{"formula": "initially bare Si(100), with buckled dimers (p(2×2)), then modified (added HCl: 6.8 per nm²)", "case": "recoil ejection of SiCl3 from the surface, kick along the outward normal to the group SiCl3 as a whole, which has 1 Si-Si bond to the surface and whose Si lies 1.03 Å below the highest atom, 1.18 nm² cell at 0 K, one trajectory after a recoil of 4.343 eV", "xc": "r²SCAN molecular dynamics", "peak force opposing SiCl3 ejection [eV/Å]": 2.14, "SiCl3 height relative to its initial position at maximum force [Å]": 1.48, "emission angle θ with respect to the surface normal as the SiCl3 comes clear [deg]": 25, "translational kinetic energy of SiCl3 parallel to the surface at the moment of escape [eV]": 0.02, "rotational and vibrational kinetic energy of SiCl3 on leaving the surface [eV]": 0.10, "slab kinetic energy as SiCl3 clears the surface [eV]": 0.98}